Calculated properties

An Al-on-Si substitution (AlSi) in MnCu$_2$SiS$_4$ [I-42m, #121] (1-in-5 replacement) was studied in r2SCAN meta-GGA, where its lattice constant a equals 5.349 Å, its lattice constant c equals 10.32 Å, its mean distance from the doped site to its 4 nearest neighbours equals 2.253 Å and its change in volume per atom equals 0.563 %.
ordered PdGe$_{0.5}$Si$_{0.5}$ [P4mm, #99] was studied in r2SCAN meta-GGA, where its lattice constant a equals 3.438 Å and its lattice constant c equals 5.062 Å.
Within r2SCAN meta-GGA, Sc4In2O [I4/mmm] is found to have a lattice constant a of 4.329 Å and a lattice constant c of 15.29 Å.
Y substituting for Zn in rock-salt ZnO [Fm-3m] (6.25% Y) was studied in r2SCAN meta-GGA, where its lattice constant a equals 4.335 Å, its mean distance from the doped site to its 6 nearest neighbours equals 2.242 Å and its change in volume per atom equals 4.839 %.